According to PBEsol+DMFT, paramontroseite vanadium dioxide has a largest lasting moment of a d shell in the paramagnet of 0.709 μB and a largest instantaneous moment of a d shell of 1.587 μB. At the PBEsol+DMFT level, Al₃Ir₂Mn (#123) shows a largest lasting moment of a d shell in the paramagnet of 2.434 μB and a largest instantaneous moment of a d shell of 2.869 μB. According to PBEsol+DMFT, a neutral copper-on-manganese antisite defect (CuMn) in MnCu₃LiSe₄ (#215) (supercell of 36 atoms) has a largest lasting moment of a d shell in the paramagnet of 3.755 μB and a largest instantaneous moment of a d shell of 3.890 μB. At the PBEsol+DMFT level, a thin film exposing the (100) face of ZnRhSr (thickness ≈ 9 Å, indices referred to the ordered cell) shows a largest lasting moment of a d shell in the paramagnet of 0.029 μB, a largest instantaneous moment of a d shell of 0.965 μB and a mass enhancement of the quasiparticles of 1.038. At the PBEsol+DMFT level, AlCo₆Ta (#123) shows a largest lasting moment of a d shell in the paramagnet of 0.743 μB, a largest instantaneous moment of a d shell of 1.551 μB and a mass enhancement of the quasiparticles of 1.843. At the PBEsol+DMFT level, the (100) facet of NiMgSi (#129) (film 5.8 angstroms in thickness) shows a largest lasting moment of a d shell in the paramagnet of 0.053 μB, a largest instantaneous moment of a d shell of 0.949 μB and a mass enhancement of the quasiparticles of 1.093. At the PBEsol+DMFT level, a neutral bismuth vacancy defect (VBi) (site 1 of 2) in Bi₂MnGeS₆ (#146) (supercell of 30 atoms) (remark: not the ground state; doubtful: the cells may differ in a second way, such as a distortion that only some of them made, so their differences needn't come from the stated change) shows a largest lasting moment of a d shell in the paramagnet of 4.555 μB and a largest instantaneous moment of a d shell of 4.608 μB. According to PBEsol+DMFT, the (101) facet of Al₅PdCo₄ (#123) (film 5.5 angstroms in thickness) has a largest lasting moment of a d shell in the paramagnet of 1.444 μB and a largest instantaneous moment of a d shell of 1.761 μB.